Simulation summary

[r2SCAN with independent particles and HSE06's gap, where absorption reaches 1 per μm] PdK2H2 [Fdd2], gap: HSE06, wavelength: 589, thickness: 500 (remark: by direct transitions alone, 0.11 eV above the indirect gap): E(α = 1 μm⁻¹) = 2.37 eV
[r2SCAN+rVV10] WOSBr6 [P1]: calculated band gap = 0.19 eV
[PBE] Ba3NTe [P63/mmc]: E_form = -0.91 eV/atom
[r2SCAN+rVV10] Ba2NaN [P-3m1]: ρ = 3.61 g cm⁻³, energy relative to competing phases = 8 meV atom⁻¹, atomisation energy per atom = 3.07 eV/atom, density of states at the Fermi level = 0.52 per eV per atom
[r2SCAN+rVV10] NaSbP2Se6 [P21]: magnetization M = 0.00 μ_B/atom
[r2SCAN+rVV10, from the optical spectrum] PtLi4H4 [I4/m]: free-carrier plasma energy = 5.00 eV
[r2SCAN+rVV10] Cs3SbS4 [R3m]: shear modulus of elasticity = 9.4 GPa, Young's modulus E = 23.7 GPa
[r2SCAN] Mo2LaB6 [Immm]: ρ = 6.80 g cm⁻³, atomisation energy per atom = 6.33 eV/atom, density of states at the Fermi level = 0.32 per eV per atom
[r2SCAN+rVV10] delafossite CuYO2 [R-3m]: main component V_zz of the copper EFG tensor = -8.99 10²¹ V/m², Cu quadrupolar asymmetry parameter η_Q = 0.00, ⁶³Cu NQR frequency = 23.92 MHz, C_Q(⁶³Cu) = 47.85 MHz
[r2SCAN+rVV10] Zn4TeCl6 [R3]: calculated band gap = 3.94 eV
[HSE06] BaPtCl6 [R-3m]: calculated minimum direct energy gap = 2.74 eV
[r2SCAN] Os2TcZr3 [Immm]: magnetization M = 0.00 μ_B/atom